{"formula": "near-interface oxygen vacancy in the Al2O3/In-terminated InP(001) stack", "case": "0.1 Å into the amorphous Al2O3 from interface 1, the upper cation-terminated (001) face of InP against Al2O3", "xc": "TASK", "remark": "one site in one model; a metastable level in HSE06; includes a wider rearrangement of the stack; a lower structure may be missing; the same calculation in HSE06 missed its lab check", "E(+2/+1) − EV, with EV of InP [eV]": 0.25}